fcc-Cu(111)/melt-quenched-W2N/fcc-Cu(111) stack with a barrier of about 10 Å, the lowest in energy of 3 small samples, listed from the bottom up, close-packed rows parallel, the two leads twinned; DFT-r2SCAN (remark: a learned potential made the glass); net Bader charge per area of the lower Cu -1.2 e/nm²; net Bader charge per area of the W2N 2.4 e/nm²; net Bader charge per area of the upper Cu -1.3 e/nm²
(111)_fcc/(0001)_hcp interphase boundary between Cu and Ru, listed from the bottom up, coherent, strained by up to 3.5%, close-packed rows parallel; DFT-r2SCAN (remark: an idealized interface); net Bader charge per area of the lower Cu 0.4 e/nm²; net Bader charge per area of the upper Ru -0.4 e/nm²
the fcc Cu(111) / bcc Mo(110) junction, listed from the bottom up, matched at 10:8 surface cells, strained by up to 0.9%, each crystal's close-packed rows turned from the last one's by 6°; DFT-r2SCAN (remark: an idealized interface); net Bader charge per area of the lower Cu -2.2 e/nm²; net Bader charge per area of the upper Mo 2.2 e/nm²
fcc-Cu(111)/melt-quenched-W2B/fcc-Cu(111) stack with a barrier of about 10 Å, the lowest in energy of 3 small samples, listed from the bottom up, close-packed rows parallel, the two leads aligned; DFT-r2SCAN (remark: a learned potential made the glass; the film has reacted with the leads); net Bader charge per area of the lower Cu -1.5 e/nm²; net Bader charge per area of the W2B 1.4 e/nm²; net Bader charge per area of the upper Cu 0.1 e/nm²
fcc-Cu(111)/melt-quenched-Ta2N/fcc-Cu(111) stack with a barrier of about 10 Å, the lowest in energy of 3 small samples, listed from the bottom up, close-packed rows parallel, the two leads twinned; DFT-r2SCAN (remark: a learned potential made the glass); net Bader charge per area of the lower Cu -3.4 e/nm²; net Bader charge per area of the Ta2N 6.7 e/nm²; net Bader charge per area of the upper Cu -3.3 e/nm²
fcc Cu(111) / 1 atomic plane of bcc W(110) / fcc Cu(111) junction, listed from the bottom up, matched at 9:7:9 surface cells, strained by up to 1.7%, each crystal's close-packed rows turned from the last one's by 7° then 7°, the two leads aligned; DFT-r2SCAN (remark: an idealized interface); net Bader charge per area of the lower Cu -2.0 e/nm²; net Bader charge per area of the W 4.0 e/nm²; net Bader charge per area of the upper Cu -2.0 e/nm²
the fcc Cu(111) / δ-Ni2Si(010) junction, listed from the bottom up, matched at 20:3 surface cells, strained by up to 2.3%, each crystal's close-packed rows turned from the last one's by 1°; DFT-r2SCAN (remark: an idealized interface); net Bader charge per area of the lower Cu -0.3 e/nm²; net Bader charge per area of the upper Ni2Si 0.3 e/nm²
fcc Cu(111) / D513 Pd2Al3(11-20) junction, listed from the bottom up, matched at 20:3 surface cells, strained by up to 1.1%, each crystal's close-packed rows turned from the last one's by 13°; DFT-r2SCAN (remark: an idealized interface); net Bader charge per area of the lower Cu -3.0 e/nm²; net Bader charge per area of the upper Pd2Al3 3.0 e/nm²
fcc Cu(111) / 4 atomic planes of bcc Ta(110) / hcp Ru(0001) junction, listed from the bottom up, matched at 25:18:22 surface cells, strained by up to 1.4%, each crystal's close-packed rows turned from the last one's by 10° then 5°; DFT-r2SCAN (remark: an idealized interface); net Bader charge per area of the lower Cu -3.9 e/nm²; net Bader charge per area of the Ta 9.2 e/nm²; net Bader charge per area of the upper Ru -5.2 e/nm²
the fcc Cu(111) / fcc Ir(111) junction, listed from the bottom up, coherent, strained by up to 3.8%, close-packed rows parallel; DFT-r2SCAN (remark: an idealized interface); net Bader charge per area of the lower Cu 2.2 e/nm²; net Bader charge per area of the upper Ir -2.2 e/nm²
junction with 4 monolayers of bcc Nb(110) between two fcc Cu(111) electrodes, listed from the bottom up, matched at 14:10:14 surface cells, strained by up to 2.1%, each crystal's close-packed rows turned from the last one's by 9° then 9°, the two leads aligned; DFT-r2SCAN (remark: an idealized interface); net Bader charge per area of the lower Cu -3.8 e/nm²; net Bader charge per area of the Nb 7.6 e/nm²; net Bader charge per area of the upper Cu -3.8 e/nm²
the fcc Cu(111) / CsCl-type RuAl(110) junction, listed from the bottom up, matched at 12:5 surface cells, strained by up to 1.9%, each crystal's close-packed rows turned from the last one's by 5°; DFT-r2SCAN (remark: an idealized interface); net Bader charge per area of the lower Cu -2.1 e/nm²; net Bader charge per area of the upper RuAl 2.1 e/nm²